{"compound": "Ag3Se4Cl", "space_group": "R3m", "method": "HSE06 hybrid DFT", "remark": "with a line 85% as strong at 265 cm⁻¹", "frequency of the strongest Raman line in HSE06 [cm⁻¹]": 178}
{"compound": "Ca2TmSbO6", "space_group": "P21/c", "method": "HSE06 hybrid DFT", "frequency of the strongest Raman line in HSE06 [cm⁻¹]": 748, "scattering efficiency of the strongest Raman line above 50 cm⁻¹ in HSE06 [10⁻⁹ per cm and steradian]": 95.3, "scattering efficiency of all the Raman lines above 50 cm⁻¹, longitudinal ones aside, in HSE06 [10⁻⁹ per cm and steradian]": 211.0, "share of the strongest Raman line in the spectrum's area, in HSE06 [%]": 45, "highest vibration at Γ, without the longitudinal shift, in HSE06 [cm⁻¹]": 748}
{"compound": "KZnScTe3", "space_group": "Cmcm", "method": "HSE06 hybrid DFT", "remark": "with a line 72% as strong at 84 cm⁻¹", "frequency of the strongest Raman line in HSE06 [cm⁻¹]": 133}